Relaxed structures from a DFT study of Se on Ge's site at the perfect screw dislocation in Ge (Fd-3m)

They can include metastable forms and reference structures, such as a clean host or a free molecule. Learned potentials proposed many of the starting structures, and made any amorphous part.

The defect in the dipole's cell (Ge575Se, charge +1), relaxed in r2SCAN:
576
Lattice="21.2816 -19.7002 2.0054 20.7081 19.7002 -2.014 0 0 16.0607" pbc="T T T"
Ge 30.177 10.256 -0.995
Ge 27.848 9.469 -0.772
Ge 13.865 6.909 -0.673
Ge 13.867 9.371 -0.748
Ge 25.541 6.182 -0.565
Ge 16.184 10.212 -0.595
Ge 23.179 10.282 -0.57
Ge 16.177 12.675 -0.56
Ge 25.486 13.59 -0.606
Ge 18.56 6.138 -0.498
Ge 20.875 6.98 -0.486
Ge 20.861 9.442 -0.53
Ge 23.167 12.746 -0.515
Ge 18.493 13.51 -0.477
Ge 18.596 3.679 -0.35
Ge 18.463 15.971 -0.334
Ge 20.77 16.823 -0.309
Ge 14.195 -0.472 0.047
Ge 16.456 0.379 -0.038
Ge 40.77 0.405 0.014
Ge 20.689 19.279 -0.043
Ge 5.828 0.471 0.091
Ge 33.421 0.366 0.214
Ge 25.783 -3.651 0.399
Ge 14.119 -2.935 0.375
Ge 5.711 2.92 0.379
Ge 36.063 3.646 0.443
Ge 30.605 0.539 0.488
Ge 28.114 -2.811 0.553
Ge 33.738 2.814 0.637
Ge 8.046 3.669 0.63
Ge 11.837 -3.871 0.672
Ge 8.046 6.149 0.729
Ge 11.828 -6.291 0.754
Ge 30.457 -6.963 0.851
Ge 31.363 6.983 0.895
Ge 10.36 9.421 0.993
Ge 31.362 9.442 0.963
Ge 9.473 -6.982 1.09
Ge 32.746 -6.059 1.145
Ge 10.362 6.953 1.081
Ge 32.738 -3.516 1.209
Ge 29.02 6.255 1.212
Ge 12.686 10.231 1.194
Ge 29.024 3.825 1.286
Ge 26.681 10.288 1.282
Ge 26.674 12.758 1.348
Ge 7.061 -2.774 1.442
Ge 12.756 2.798 1.398
Ge 15.055 6.105 1.379
Ge 24.369 7.005 1.45
Ge 17.362 9.404 1.427
Ge 24.355 9.468 1.419
Ge 14.999 13.507 1.427
Ge 15.076 3.643 1.539
Ge 22.052 6.167 1.528
Ge 17.374 6.942 1.481
Ge 19.68 10.242 1.476
Ge 19.666 12.702 1.523
Ge 21.979 13.545 1.516
Ge 4.746 -3.641 1.566
Ge 35.096 -2.859 1.578
Ge 26.745 2.904 1.584
Ge 10.756 -0.565 1.679
Ge 19.775 2.859 1.692
Ge 22.084 3.704 1.665
Ge 21.944 16.004 1.666
Ge 26.788 0.436 1.875
Ge 17.556 -0.449 2.028
Ge 24.488 -0.397 1.964
Ge 34.968 -0.41 1.969
Ge 2.27 0.437 1.995
Ge 12.976 0.371 1.963
Ge 19.861 0.404 1.97
Ge 37.298 0.404 2.03
Ge 6.968 -0.341 2.119
Ge 20.026 -16.839 2.294
Ge 22.335 -15.987 2.306
Ge 22.256 -3.691 2.296
Ge 17.604 -2.907 2.275
Ge 24.567 -2.844 2.336
Ge 22.317 -13.526 2.442
Ge 19.964 -6.993 2.441
Ge 22.279 -6.152 2.447
Ge 15.294 -3.749 2.383
Ge 37.261 2.848 2.391
Ge 4.538 3.738 2.39
Ge 17.656 -12.757 2.495
Ge 24.633 -12.687 2.513
Ge 17.652 -10.294 2.54
Ge 24.635 -10.224 2.544
Ge 19.97 -9.456 2.491
Ge 15.306 -6.206 2.528
Ge 15.334 -13.588 2.596
Ge 26.961 -6.921 2.612
Ge 10.624 -2.889 2.618
Ge 12.99 -9.487 2.748
Ge 26.953 -9.381 2.68
Ge 12.991 -7.037 2.749
Ge 29.33 -3.654 2.675
Ge 32.546 3.703 2.724
Ge 29.299 -6.126 2.805
Ge 9.2 3.005 2.764
Ge 32.545 6.157 2.846
Ge 30.178 10.274 3.027
Ge 9.099 0.596 3.051
Ge 30.152 0.63 3.092
Ge 33.959 -6.997 3.168
Ge 8.299 -6.126 3.168
Ge 11.55 6.112 3.157
Ge 8.312 -3.651 3.288
Ge 31.628 -2.834 3.318
Ge 30.202 3.044 3.262
Ge 11.555 3.641 3.308
Ge 13.873 6.935 3.337
Ge 27.855 7.019 3.276
Ge 13.863 9.404 3.254
Ge 27.848 9.48 3.268
Ge 16.187 10.219 3.415
Ge 23.174 10.275 3.442
Ge 16.175 12.68 3.446
Ge 25.48 13.577 3.397
Ge 18.551 6.133 3.514
Ge 25.536 6.195 3.454
Ge 20.869 6.974 3.525
Ge 20.855 9.436 3.483
Ge 23.161 12.738 3.497
Ge 18.491 13.517 3.537
Ge 36.265 -3.732 3.577
Ge 3.539 -2.838 3.634
Ge 16.271 2.82 3.608
Ge 25.56 3.734 3.579
Ge 38.577 -2.901 3.696
Ge 23.254 2.892 3.695
Ge 18.585 3.671 3.66
Ge 18.466 15.978 3.682
Ge 20.771 16.826 3.711
Ge 28.003 -0.331 3.913
Ge 3.369 -0.394 3.991
Ge 21.042 -0.417 3.996
Ge 38.524 -0.445 3.974
Ge 16.321 0.373 3.983
Ge 23.336 0.435 3.951
Ge 40.825 0.405 4.013
Ge 20.692 19.279 4.006
Ge 13.999 -0.486 4.096
Ge 33.991 0.392 4.112
Ge 5.629 0.457 4.068
Ge 23.513 -16.809 4.286
Ge 18.865 -16.016 4.34
Ge 18.775 -3.724 4.298
Ge 21.082 -2.873 4.27
Ge 18.797 -6.183 4.442
Ge 25.761 -3.64 4.411
Ge 14.116 -2.934 4.388
Ge 31.786 -0.555 4.405
Ge 5.708 2.919 4.394
Ge 18.838 -13.556 4.479
Ge 25.805 -13.505 4.522
Ge 21.153 -12.716 4.461
Ge 21.146 -10.254 4.5
Ge 23.464 -9.415 4.537
Ge 16.482 -7.019 4.523
Ge 23.46 -6.952 4.48
Ge 28.078 -2.779 4.524
Ge 36.07 3.66 4.461
Ge 16.485 -9.478 4.563
Ge 25.779 -6.109 4.573
Ge 11.781 -3.681 4.648
Ge 33.751 2.822 4.616
Ge 14.17 -12.765 4.652
Ge 28.128 -12.691 4.692
Ge 14.169 -10.313 4.708
Ge 28.13 -10.233 4.702
Ge 7.988 3.855 4.684
Ge 11.783 -6.16 4.755
Ge 8 6.273 4.758
Ge 30.47 -6.993 4.873
Ge 31.353 6.979 4.913
Ge 30.46 -9.453 4.952
Ge 10.365 9.416 5.009
Ge 31.356 9.44 4.98
Ge 9.467 -6.96 5.117
Ge 10.356 6.958 5.089
Ge 32.822 -6.288 5.189
Ge 32.842 -3.866 5.24
Ge 12.7 10.184 5.245
Ge 29.033 6.188 5.256
Ge 26.663 10.313 5.299
Ge 7.068 -2.815 5.425
Ge 12.768 2.76 5.445
Ge 29.027 3.723 5.357
Ge 15.051 6.096 5.392
Ge 17.359 9.404 5.443
Ge 24.348 9.47 5.436
Ge 26.657 12.77 5.369
Ge 22.043 6.169 5.543
Ge 17.372 6.938 5.498
Ge 24.358 7.007 5.467
Ge 19.68 10.241 5.492
Ge 19.664 12.705 5.539
Ge 15.016 13.478 5.457
Ge 21.983 13.547 5.532
Ge 4.748 -3.662 5.57
Ge 35.112 -2.928 5.603
Ge 26.711 2.922 5.605
Ge 15.085 3.626 5.559
Ge 9.063 0.548 5.695
Ge 19.765 2.86 5.703
Ge 22.073 3.709 5.68
Ge 21.948 16.01 5.685
Ge 26.802 0.468 5.891
Ge 17.557 -0.451 5.991
Ge 35.189 -0.472 6.013
Ge 6.843 -0.389 5.988
Ge 24.499 -0.389 5.994
Ge 19.846 0.404 5.954
Ge 12.86 0.327 6.127
Ge 2.282 0.434 6.066
Ge 37.443 0.381 6.052
Ge 20.044 -16.84 6.306
Ge 22.35 -15.994 6.32
Ge 22.253 -3.688 6.313
Ge 17.594 -2.906 6.28
Ge 15.288 -3.753 6.401
Ge 24.563 -2.838 6.356
Ge 37.277 2.827 6.392
Ge 4.537 3.735 6.405
Ge 22.327 -13.534 6.456
Ge 17.662 -12.747 6.512
Ge 24.641 -12.695 6.528
Ge 19.973 -9.45 6.509
Ge 19.964 -6.99 6.46
Ge 15.305 -6.211 6.535
Ge 22.279 -6.149 6.463
Ge 15.345 -13.581 6.62
Ge 17.655 -10.287 6.557
Ge 24.633 -10.236 6.558
Ge 26.95 -6.96 6.617
Ge 29.268 -3.681 6.648
Ge 9.198 2.871 6.631
Ge 12.981 -9.483 6.734
Ge 26.958 -9.425 6.687
Ge 12.981 -7.025 6.714
Ge 32.512 3.649 6.737
Ge 29.274 -6.15 6.804
Ge 10.627 -3.017 6.782
Ge 32.526 6.124 6.851
Ge 31.733 -0.635 6.989
Ge 30.173 10.267 7.042
Ge 10.727 -0.607 7.065
Ge 33.992 -7.07 7.241
Ge 8.278 -6.121 7.195
Ge 31.623 -3.053 7.169
Ge 11.529 6.101 7.167
Ge 8.274 -3.652 7.337
Ge 11.512 3.63 7.293
Ge 27.834 7.046 7.266
Ge 13.872 9.355 7.284
Ge 27.838 9.493 7.267
Ge 30.188 2.907 7.355
Ge 13.868 6.897 7.358
Ge 16.186 10.205 7.44
Ge 25.486 13.586 7.427
Ge 18.56 6.139 7.533
Ge 25.526 6.198 7.47
Ge 20.877 6.978 7.547
Ge 20.859 9.441 7.502
Ge 23.178 10.281 7.462
Ge 16.177 12.669 7.479
Ge 23.164 12.745 7.517
Ge 36.289 -3.764 7.595
Ge 3.554 -2.844 7.646
Ge 16.291 2.83 7.636
Ge 25.543 3.74 7.609
Ge 18.492 13.508 7.561
Ge 38.587 -2.912 7.723
Ge 23.237 2.893 7.711
Ge 18.6 3.679 7.683
Ge 18.459 15.969 7.712
Ge 20.764 16.821 7.732
Ge 38.544 -0.46 8.034
Ge 3.495 -0.396 8.029
Ge 20.987 -0.419 8.007
Ge 27.814 -0.398 8.001
Ge 33.84 0.317 7.955
Ge 16.466 0.383 7.993
Ge 23.284 0.435 7.954
Ge 20.671 19.273 8.023
Ge 14.202 -0.469 8.078
Ge 40.815 0.403 8.054
Ge 5.819 0.467 8.127
Ge 30.015 0.571 8.211
Ge 23.511 -16.808 8.315
Ge 18.872 -16.018 8.349
Ge 18.76 -3.722 8.311
Ge 21.066 -2.876 8.282
Ge 25.743 -3.672 8.421
Ge 14.121 -2.933 8.406
Ge 5.706 2.915 8.411
Ge 18.842 -13.56 8.49
Ge 25.807 -13.508 8.547
Ge 21.154 -12.721 8.472
Ge 21.144 -10.262 8.513
Ge 23.46 -9.425 8.55
Ge 16.469 -7.024 8.54
Ge 23.451 -6.965 8.494
Ge 18.784 -6.184 8.456
Ge 28.057 -2.828 8.547
Ge 36.069 3.627 8.455
Ge 16.476 -9.484 8.579
Ge 25.769 -6.134 8.58
Ge 33.755 2.762 8.586
Ge 14.15 -12.766 8.664
Ge 14.148 -10.297 8.72
Ge 28.123 -10.226 8.746
Ge 11.839 -3.868 8.703
Ge 8.042 3.662 8.662
Ge 28.12 -12.677 8.758
Ge 11.829 -6.287 8.786
Ge 8.041 6.14 8.759
Ge 30.46 -6.997 8.876
Ge 31.356 6.978 8.925
Ge 30.46 -9.46 8.965
Ge 10.356 9.402 9.024
Ge 31.361 9.44 8.994
Ge 9.473 -6.975 9.124
Ge 10.358 6.938 9.112
Ge 32.796 -6.251 9.196
Ge 32.823 -3.803 9.218
Ge 12.693 10.173 9.249
Ge 29 3.857 9.33
Ge 29.005 6.278 9.251
Ge 26.68 10.29 9.328
Ge 12.757 2.799 9.431
Ge 15.054 6.107 9.418
Ge 26.675 12.76 9.386
Ge 7.059 -2.774 9.475
Ge 17.375 6.94 9.515
Ge 24.368 7.008 9.493
Ge 17.362 9.401 9.464
Ge 24.354 9.47 9.456
Ge 19.68 10.24 9.51
Ge 14.995 13.484 9.477
Ge 4.745 -3.644 9.6
Ge 35.108 -2.95 9.604
Ge 26.722 2.915 9.613
Ge 15.077 3.644 9.575
Ge 22.051 6.166 9.567
Ge 19.665 12.701 9.56
Ge 21.979 13.543 9.55
Ge 10.758 -0.562 9.709
Ge 19.776 2.859 9.731
Ge 22.086 3.704 9.712
Ge 21.942 16.002 9.704
Ge 26.646 0.45 9.948
Ge 35.013 -0.498 9.953
Ge 24.387 -0.398 10.019
Ge 2.256 0.431 10.047
Ge 12.979 0.372 9.994
Ge 19.865 0.404 10.02
Ge 37.313 0.37 10.043
Ge 17.558 -0.448 10.069
Ge 6.966 -0.341 10.153
Ge 20.037 -16.841 10.325
Ge 22.341 -15.989 10.339
Ge 22.236 -3.701 10.323
Ge 17.605 -2.907 10.309
Ge 15.294 -3.749 10.416
Ge 24.537 -2.849 10.36
Ge 37.249 2.822 10.412
Ge 4.533 3.731 10.425
Ge 22.318 -13.53 10.473
Ge 17.655 -12.764 10.521
Ge 24.632 -12.694 10.543
Ge 19.966 -9.462 10.52
Ge 19.956 -7.001 10.47
Ge 22.269 -6.16 10.475
Ge 15.334 -13.603 10.618
Ge 17.648 -10.301 10.569
Ge 24.629 -10.234 10.573
Ge 26.945 -6.944 10.634
Ge 15.305 -6.207 10.56
Ge 10.626 -2.887 10.649
Ge 26.945 -9.399 10.707
Ge 29.278 -3.692 10.667
Ge 32.558 3.647 10.709
Ge 12.988 -9.49 10.779
Ge 12.991 -7.039 10.78
Ge 29.279 -6.159 10.816
Ge 30.077 0.582 10.761
Ge 9.199 3.005 10.796
Ge 32.548 6.117 10.852
Ge 9.1 0.596 11.082
Ge 30.179 10.271 11.058
Ge 33.975 -7.078 11.235
Ge 8.298 -6.123 11.202
Ge 31.638 -3.046 11.175
Ge 30.224 2.968 11.231
Ge 11.549 6.11 11.193
Ge 8.314 -3.649 11.32
Ge 11.553 3.64 11.342
Ge 27.865 7.004 11.332
Ge 13.862 9.398 11.315
Ge 27.854 9.471 11.312
Ge 13.872 6.931 11.385
Ge 25.482 13.577 11.432
Ge 18.552 6.131 11.549
Ge 25.541 6.191 11.496
Ge 20.856 9.434 11.516
Ge 16.187 10.214 11.455
Ge 23.174 10.275 11.477
Ge 16.173 12.675 11.492
Ge 23.163 12.736 11.53
Ge 36.247 -3.752 11.633
Ge 16.271 2.82 11.643
Ge 25.579 3.73 11.632
Ge 20.869 6.973 11.561
Ge 18.489 13.516 11.574
Ge 38.553 -2.91 11.743
Ge 3.538 -2.84 11.67
Ge 23.268 2.888 11.741
Ge 18.586 3.669 11.697
Ge 18.454 15.978 11.723
Ge 20.762 16.825 11.746
Ge 31.824 -0.695 11.804
Ge 28.016 -0.358 11.879
Ge 3.37 -0.396 12.032
Ge 16.321 0.373 12.02
Ge 23.345 0.434 12.041
Ge 20.672 19.279 12.042
Ge 13.999 -0.486 12.13
Ge 38.419 -0.459 12.062
Ge 21.047 -0.417 12.061
Ge 33.969 0.377 12.083
Ge 40.752 0.391 12.078
Ge 5.629 0.457 12.105
Ge 23.507 -16.815 12.324
Ge 18.777 -3.726 12.333
Ge 21.087 -2.876 12.309
Ge 18.853 -16.031 12.367
Ge 25.741 -3.657 12.417
Ge 14.117 -2.935 12.421
Ge 5.707 2.92 12.427
Ge 18.83 -13.568 12.507
Ge 21.146 -12.726 12.491
Ge 21.139 -10.263 12.53
Ge 23.449 -6.963 12.507
Ge 18.797 -6.186 12.474
Ge 28.052 -2.804 12.53
Ge 36.058 3.644 12.484
Ge 25.799 -13.513 12.555
Ge 16.483 -9.485 12.593
Ge 23.456 -9.426 12.566
Ge 16.481 -7.024 12.554
Ge 25.766 -6.125 12.595
Ge 33.737 2.814 12.636
Ge 14.167 -12.782 12.673
Ge 28.122 -12.701 12.723
Ge 14.167 -10.325 12.735
Ge 28.12 -10.246 12.731
Ge 11.781 -3.682 12.679
Ge 7.988 3.857 12.717
Ge 11.784 -6.161 12.786
Ge 7.999 6.276 12.791
Ge 30.441 -7.015 12.898
Ge 31.368 6.958 12.929
Ge 30.45 -9.47 12.978
Ge 10.36 9.425 13.042
Ge 31.361 9.425 13.002
Ge 9.467 -6.962 13.148
Ge 10.355 6.964 13.122
Ge 32.791 -6.319 13.214
Ge 32.806 -3.899 13.209
Ge 29.072 6.112 13.284
Ge 12.683 10.223 13.292
Ge 26.666 10.309 13.334
Ge 29.11 3.611 13.395
Ge 15.051 6.092 13.431
Ge 26.66 12.767 13.401
Ge 7.071 -2.814 13.456
Ge 12.766 2.759 13.478
Ge 17.372 6.936 13.531
Ge 24.362 7.004 13.504
Ge 17.362 9.4 13.477
Ge 24.35 9.467 13.469
Ge 19.681 10.241 13.522
Ge 15.002 13.496 13.49
Ge 4.752 -3.662 13.602
Ge 35.042 -2.926 13.643
Ge 26.766 2.891 13.641
Ge 15.083 3.623 13.594
Ge 22.046 6.168 13.577
Ge 19.669 12.704 13.569
Ge 21.986 13.548 13.561
Ge 9.067 0.549 13.724
Ge 19.771 2.859 13.738
Ge 22.08 3.707 13.717
Ge 21.953 16.01 13.711
Ge 17.556 -0.454 14.03
Ge 6.85 -0.388 14.018
Ge 19.845 0.402 14.002
Ge 26.989 0.45 13.977
Se 30.892 -0.796 14.054
Ge 24.62 -0.385 14.053
Ge 37.21 0.347 14.147
Ge 2.269 0.434 14.099
Ge 34.849 -0.489 14.171
Ge 12.855 0.326 14.158
Ge 20.019 -16.852 14.343
Ge 22.274 -3.683 14.347
Ge 17.597 -2.909 14.314
Ge 22.331 -16.006 14.354
Ge 15.29 -3.755 14.433
Ge 24.594 -2.837 14.391
Ge 37.227 2.809 14.438
Ge 4.535 3.738 14.436
Ge 22.313 -13.545 14.488
Ge 17.657 -12.755 14.538
Ge 19.972 -9.452 14.539
Ge 19.969 -6.989 14.491
Ge 22.287 -6.146 14.496
Ge 15.339 -13.591 14.644
Ge 24.629 -12.707 14.56
Ge 17.654 -10.291 14.587
Ge 24.619 -10.25 14.589
Ge 26.919 -6.988 14.644
Ge 15.305 -6.213 14.566
Ge 26.943 -9.446 14.717
Ge 12.982 -7.029 14.742
Ge 29.169 -3.751 14.659
Ge 9.2 2.873 14.662
Ge 12.983 -9.489 14.761
Ge 29.237 -6.2 14.837
Ge 10.627 -3.018 14.812
Ge 32.557 3.684 14.787
Ge 32.549 6.147 14.878
Ge 31.482 -2.995 15.013
Ge 10.725 -0.609 15.096
Ge 8.279 -6.123 15.225
Ge 11.529 6.107 15.198
Ge 33.959 -7.011 15.296
Ge 11.513 3.634 15.324
Ge 27.857 7.011 15.281
Ge 8.274 -3.654 15.367
Ge 30.301 2.825 15.437
Ge 36.248 -3.743 15.634
Ge 25.573 3.721 15.633
Ge 3.558 -2.84 15.672
Ge 16.29 2.825 15.665
Ge 23.26 2.887 15.738
Ge 38.558 -2.906 15.755
Ge 3.506 -0.392 16.048
Ge 21.024 -0.418 16.037
Ge 23.34 0.429 15.983
Ge 38.473 -0.452 16.062
Ge 28.217 -0.364 16.09
Ge 23.507 -16.807 16.345
Ge 18.772 -3.718 16.342
Ge 21.083 -2.873 16.314
Ge 18.838 -16.038 16.383
Ge 18.824 -13.572 16.522
Ge 21.143 -12.728 16.503
Ge 21.142 -10.263 16.545
Ge 23.461 -6.956 16.527
Ge 18.791 -6.179 16.487
Ge 25.808 -13.503 16.579
Ge 16.482 -9.477 16.609
Ge 23.461 -9.421 16.582
Ge 16.475 -7.018 16.57
Ge 25.784 -6.121 16.616
Ge 14.166 -12.751 16.693
Ge 14.156 -10.287 16.749
Ge 28.123 -12.666 16.79
Ge 28.127 -10.211 16.779
Ge 30.466 -9.434 17
